| Compound | Symmetry | Functional | Calculated largest gap near E_F [eV] | Calculated E_gap (HOMO-LUMO) [eV] |
|---|---|---|---|---|
| AlGaCu2S2Se2 | C2 | SCAN0 | 3.085 | 3.085 |